Calculated properties

According to r2SCAN meta-GGA, ordered In2Te0.5S0.5 (C2/m, monoclinic) ((2+2) SL) has a formation energy of -0.32 eV/atom.

According to MACE-MPA-0 (machine-learned potential), LaAuAlGa2 (Imm2, orthorhombic) has a formation energy of -0.69 eV/atom.

According to r²SCAN+rVV10, ordered Mo0.5W0.5Cr5 (Pmmm, orthorhombic) ((1+1) SL) (remark: doubtful: it includes the strain energy of another functional's geometry) has a formation energy of 0.27 eV/atom.

According to r2SCAN meta-GGA, Pt2AgIn (P4/mmm) has a formation energy of -0.30 eV/atom.

At the DFT (PBEsol) level, Ga2SnBi2 (I4/mmm, tetragonal) shows a formation energy of 0.08 eV/atom.

At the SevenNet-l3i5 (machine-learned potential) level, post-perovskite calcium iridate shows a formation energy of -1.67 eV/atom.

According to DFT (PBEsol), Ta4Al3Si3 (P2/c, monoclinic) ((2+2) SL) has a formation energy of -0.32 eV/atom.

According to r2SCAN meta-GGA, LaTaO4 (lanthanum tantalate) (P2/c, monoclinic) (remark: doubtful: it includes the strain energy of another functional's geometry) has a formation energy of -3.56 eV/atom.

At the vdW-DF2 level, Hg2SnGeAs4 (I-4, tetragonal) (remark: doubtful: it includes the strain energy of another functional's geometry) shows a formation energy of 0.16 eV/atom.

According to r2SCAN meta-GGA, Y2PdPb (P21/m, monoclinic) has a formation energy of -0.84 eV/atom.

At the DFT (PBEsol) level, TiAuGeSi (P4/nmm, tetragonal) shows a formation energy of -0.33 eV/atom.

According to DFT (PBEsol), Au2In3 (P-3m1, trigonal) has a formation energy of -0.18 eV/atom.

According to DFT (PBEsol), SrCu2O2 (I41/amd, tetragonal) has a formation energy of -1.41 eV/atom.

According to DFT (PBEsol), Cs2LaScCd2S6 (C2/m, monoclinic) ((1+1) SL) has a formation energy of -1.41 eV/atom.

According to DFT (PBEsol), K2Ga2O2TeS (Pmm2) (2 + 2 superlattice) has a formation energy of -1.12 eV/atom.

At the DFT (PBEsol) level, Sc2Ir4SnGe (P4/nmm, tetragonal) ((2+2) SL) shows a formation energy of -0.69 eV/atom.